HSE06 gives an O vacancy with added 2 H near the interface of SiO2 on the polar faces of 4H-SiC (depth 0.7 Å from interface 2 into amorphous SiO2, 4H-SiC C face (000-1)) (remark: one site in one model; not checked against measurements) a binding energy (positive if bound) relative to 2 separate atoms of interstitial H 7.0 Å into the 4H-SiC (Fermi level at the VBM of 4H-SiC) of 3.12 eV, a binding energy (positive if bound) relative to 2 separate atoms of interstitial H 7.0 Å into the 4H-SiC (Fermi level at mid-gap of 4H-SiC) of 6.25 eV and a binding energy (positive if bound) relative to 2 separate atoms of interstitial H 7.0 Å into the 4H-SiC (Fermi level at the CBM of 4H-SiC) of 4.02 eV.